{"formula": "SrSnS3", "sg": "R-3", "case": "(11-20) surface, 13.6 Å film", "xc": "PBEsol", "E_vac − E_CBM [eV]": 4.6}
{"formula": "BaBi₂O₆(112̄0) slab", "sg": "P3̄1m", "case": "5.6 Å thick", "xc": "r²SCAN", "E_vac − E_CBM [eV]": 5.8}
{"formula": "CaFeO₂Cl(100) slab", "sg": "C2/m", "case": "14.1 Å thick", "xc": "HSE06", "remark": "not the ground state", "E_vac − E_CBM [eV]": 4.7}
{"formula": "CaSn2Te3", "case": "(001) film, about 13 Å thick ({110} on the underlying cubic axes), with S for the outermost Te", "xc": "LDA", "E_vac − E_CBM [eV]": 4.5}
{"formula": "Rb₅Au₃O₂(100) slab", "sg": "Pbam", "case": "7.3 Å thick", "xc": "HSE06", "E_vac − E_CBM [eV]": 1.6}
{"formula": "MgBeSe₂(110) slab", "sg": "I4̄2d", "case": "4.0 Å thick", "xc": "MS1", "E_vac − E_CBM [eV]": 2.4}
{"formula": "BaAgF₅(010) slab", "sg": "P1̄", "case": "13.5 Å thick", "xc": "r²SCAN", "E_vac − E_CBM [eV]": 6.6}
{"formula": "SrZn₂F₆(010) slab", "sg": "C2/m", "case": "4.0 Å thick", "xc": "LDA", "E_vac − E_CBM [eV]": 2.8}
{"formula": "BeCdSe₂(100) slab", "sg": "Pna2₁", "case": "6.7 Å thick", "xc": "HSE06", "E_vac − E_CBM [eV]": 3.4}
{"formula": "Rb₂NiH₄(100) slab", "sg": "I4/mmm", "case": "14.6 Å thick", "xc": "GAM", "E_vac − E_CBM [eV]": 2.0}
{"formula": "LiCaSb(001) slab", "sg": "Pnma", "case": "16.4 Å thick", "xc": "HSE06", "E_vac − E_CBM [eV]": 1.6}
{"formula": "BaScAgS2Se", "sg": "Cmcm", "case": "(110) surface, 7.7 Å film", "xc": "PBEsol", "E_vac − E_CBM [eV]": 2.8}
{"formula": "Cd₂HgO₃(112̄0) slab", "sg": "R3̄m", "case": "3.4 Å thick", "xc": "r2SCAN+rVV10", "E_vac − E_CBM [eV]": 4.1}
{"formula": "BiRhBr₆", "sg": "C2", "case": "sheet, 2L", "xc": "LDA", "E_vac − E_CBM [eV]": 5.1}
{"formula": "YCu₃P₂(112̄0) slab", "sg": "P3̄m1", "case": "3.9 Å thick", "xc": "r²SCAN", "E_vac − E_CBM [eV]": 4.0}
{"formula": "Sr2RuH6", "sg": "Fm-3m", "case": "(110) surface, 10.6 Å film", "xc": "PBEsol", "E_vac − E_CBM [eV]": 2.0}